ScAuAg [P4/nmm], (100) surface, 8.8 Å film
functional: r²SCAN+SOC
E_surf: 1.66 J m⁻²

zircon-type bismuth vanadium tetraoxide, tungsten atom occupying a vanadium lattice site, 25% W
functional: M08-HX
computed max. energy gap near EF: 2.557 eV
computed occupied-unoccupied gap: 0.000 eV
net spin magnetization integrated over the cell: 1 μB
maximum local spin moment: 0.592 μB

Y4Hf2ZrO12 [P1]
functional: r²SCAN-L
remark: doubtful: it includes the strain energy of another functional's geometry
mixing enthalpy with respect to P-1 Y4Zr3O12 and P-1 Y4Hf3O12: -1.588 meV atom⁻¹

VWCr2 [P4/mmm], hafnium atom occupying a tungsten lattice site, 1 in 8
functional: hybrid DFT (HSE06)
energy of substitution: 1.46 eV

Sc4Te4Se [C2/m], (110) surface plane, 15.1 Å film
functional: SG4
density of states within about 0.2 eV of the Fermi energy: 0.530 states/eV per atom

SrScPd2Al [I-4m2], Sn substituting for Al, 1 in 5
functional: MVS
density of states within about 0.4 eV of the Fermi energy: 0.680 states/eV per atom

MgPtIn4 [I4/mcm]
functional: MACE-MPA-0 (machine-learned potential)
E_form: -0.30 eV per atom

ScNbFeSi2 [C2/m]
functional: r²SCAN+rVV10
density of states within about 0.4 eV of the Fermi energy: 0.703 states/eV per atom